Simulation summary

At the HSE12s level, Zr$_5$Ru$_4$Ni(110) (P4/mmm) (6.8 Å slab) shows a density of states within about 0.2 eV of the Fermi level of 0.566 states/eV per atom.
At the vdW-DF3-opt1 level, a Cd dopant on an Al site in In$_2$Al (C2/c) (on 1 of 8 sublattice sites) (remark: doubtful: it includes the strain energy of another functional's geometry) shows a substitution energy of 0.0 eV.
At the DFT-LDA level, VSn (I4/mmm) shows a density of states within about 0.2 eV of the Fermi level of 0.804 states/eV per atom and a mean Fermi velocity of 2.905 10⁵ m/s.
According to SevenNet-0 (machine-learned potential), the (100) surface of Co3Ni (Pmmn) (11.9 Å film) has a surface energy of 1.8 J/m².
According to r2SCAN meta-GGA, the (110) surface of Ta8Ir (I4/mmm) (13.7 Å film) has a work function of 4.8 eV.
According to r2SCAN meta-GGA, Ga4AlAs5 (Cm) has a lattice constant a of 13.30 Å, a lattice constant b of 4.012 Å and a lattice constant c of 9.818 Å.
According to DFT-LDA, Nb5Ru6Pd (Immm) (remark: doubtful: it includes the strain energy of another functional's geometry) has a formation energy of -0.2 eV per atom.
At the DFT (PBEsol) level, the (100) surface of LaCoPO (P4/nmm) (9.7 Å film) shows a mean distance to the nearest neighbour of 2.200 Å, a distance between the film's outermost nuclei of 8.189 Å and a shortest distance between two atoms of 2.085 Å.
According to HISS, Cu$_2$CdSiS$_4$(100) (I$\bar{4}$2m) (8.1 Å slab) has a calculated smallest direct gap of 1.879 eV. Measurements on bulk Cu2CdSiS4 (orthorhombic, Pmn21) find a band gap of 2.45 eV.
At the PET-OMat-S (machine-learned potential) level, U2Co2Sn (P4/mbm) shows a volume of 18 Å³ per atom.
At the optPBE-vdW level, an Ag dopant on a Ta site (13-fold site) in Ta$_2$Se (P4/nmm) (on 1 of 16 sublattice sites) shows a density of states within about 0.4 eV of the Fermi level of 0.501 states/eV per atom.
According to SCAN+rVV10, ordered Hf$_{1.5}$Zr$_{0.5}$Pd(110) (P4mm) (9.3 Å slab) has a density of states within about 0.2 eV of the Fermi level of 0.703 states/eV per atom.
At the DFT-LDA level, Ir$_3$Co (I4/mmm) shows a net magnetic moment of 0.3 μB per atom.
According to rev-vdW-DF2+U, a (110) slab of K$_2$NiO$_2$ (thickness t ≈ 11 Å) has a largest spin moment on one atom of 1.501 μB.
At the DFT (PBEsol) level, an Ag dopant on a Si site in Ru$_2$Si (Pnma) (on 1 of 8 sublattice sites) shows a density of states within about 0.4 eV of the Fermi level of 0.895 states/eV per atom.
At the HSE06 hybrid DFT level, an Au dopant on a Pb site in Cs$_2$PbCrCl$_6$ (I4/m) (on 1 of 4 sublattice sites) (remark: doubtful: it includes the strain energy of another functional's geometry) shows a substitution energy of 1.8 eV.
According to r2SCAN meta-GGA, a Cr dopant on a Mn site in Hf$_3$Mn$_2$Ir (P4/mmm) (on 1 of 8 sublattice sites) has a substitution energy of 0.1 eV.
At the r2SCAN meta-GGA level, SrCuBi(11$\bar{2}$0) (P6$_3$/mmc) (6.9 Å slab) shows an electron affinity of 3.6 eV.
At the DFT (PBEsol) level, V$_4$Pd(100) (Fmmm) (9.2 Å slab) shows a density of states within about 0.2 eV of the Fermi level of 1.290 states/eV per atom.
At the r²SCAN+rVV10 level, Ga$_2$Te$_4$S (C2/m) (remark: doubtful: it includes the strain energy of another functional's geometry) shows a formation energy of -0.2 eV per atom.
At the DFT (PBEsol) level, InAl$_3$N$_2$As$_2$(11$\bar{2}$0) (P3m1) (3.6 Å slab) shows a surface energy of 0.4 J/m².
According to GAM, a Cd dopant on a Ga site in ScAuGa (P$\bar{6}$m2) (on 1 of 12 sublattice sites) (remark: doubtful: it includes the strain energy of another functional's geometry) has a substitution energy of 1.0 eV.
According to r2SCAN meta-GGA, a neutral As vacancy (next to 2 Ga and 2 In) in In$_2$GaAl$_2$As$_5$ (I$\bar{4}$m2) (cell size N$_{atoms}$ = 50) has a mean outward shift of the defect site's first shell of neighbours of -0.220 Å and a largest shift of a host atom of 0.570 Å.
According to N12, a Hg dopant on a Zn site (site 1 of 3) in SrZn$_{11}$ (I4$_1$/amd) (on 1 of 22 sublattice sites) (remark: doubtful: it includes the strain energy of another functional's geometry) has a substitution energy of 0.1 eV.
At the SOGGA level, RhPt$_4$(0001) (R$\bar{3}$m) (11.2 Å slab) (remark: doubtful: it includes the strain energy of another functional's geometry) shows a surface energy of 1.9 J/m².
According to r²SCAN+rVV10, a Cr dopant on a Mn site in spinel MnO$_2$ (on 1 of 8 sublattice sites) (remark: not the ground state) has a net spin moment of the cell of 23 μB and a largest spin moment on one atom of 2.702 μB.
At the r²SCAN+D3(BJ) level, La$_5$AuSn$_2$ (Pbam) shows a formation energy of -0.8 eV per atom.
At the DFT-LDA level, YTiIr$_2$Al(100) (I$\bar{4}$m2) (8.0 Å slab) shows a work function of 3.5 eV.
At the GW (G0W0 from HSE06) level, MgScInS4 (Imma) shows a calculated widest gap near the Fermi level of 2.089 eV and a calculated gap between filled and empty levels of 2.089 eV.
At the DFT (PBEsol) level, the (110) surface of La2Ni (C2/m) (10.5 Å film) shows a surface energy of 1.0 J/m².
At the DFT-LDA level, Ta$_2$NbVN$_4$(11$\bar{2}$0) (P$\bar{6}$m2) (5.8 Å slab) shows a calculated band gap of 0.0 eV.
At the DFT (PBEsol) level, Al$_4$ZrSiO$_{10}$ (Amm2) shows a volume of 10 Å³ per atom.